HfMn₆Ga₂Sn₄ in P6/mmm, no. 191
functional: r2SCAN
elastic shear modulus: 58 GPa
E-modulus: 141 GPa

α-ThC₂
functional: r2SCAN
elastic shear modulus: 53 GPa
E-modulus: 138 GPa

SrPd₃Al₂ in P6/mmm, no. 191
functional: r2SCAN
elastic shear modulus: 53 GPa
E-modulus: 137 GPa

ordered TbTe₀.₅S₀.₅ in R3m, no. 160
functional: r2SCAN
elastic shear modulus: 50 GPa
E-modulus: 124 GPa

LiMg₈Ge₄ in Pm-3m, no. 221
functional: r2SCAN+rVV10
elastic shear modulus: 30 GPa
E-modulus: 76 GPa

Sr₃In₃Al₂ in Cmcm, no. 63
functional: r2SCAN
elastic shear modulus: 28 GPa
E-modulus: 68 GPa

RbZn₄As₃ in P4/mmm, no. 123
functional: r2SCAN
elastic shear modulus: 22 GPa
E-modulus: 54 GPa

Mg₂ZnAs₂ in Ibca, no. 73
functional: r2SCAN+rVV10
elastic shear modulus: 31 GPa
E-modulus: 80 GPa

epsilon-Co₃N
functional: r2SCAN
elastic shear modulus: 96 GPa
E-modulus: 248 GPa

ordered Sn₀.₅Ge₀.₅O₂ in P2₁/c, no. 14
functional: r2SCAN
elastic shear modulus: 118 GPa
E-modulus: 302 GPa

EuTiAs₂ in R-3m, no. 166
functional: r2SCAN
elastic shear modulus: 50 GPa
E-modulus: 124 GPa

Sr2Bi2Te5 in P-3m1
functional: r2SCAN
elastic shear modulus: 16 GPa
E-modulus: 38 GPa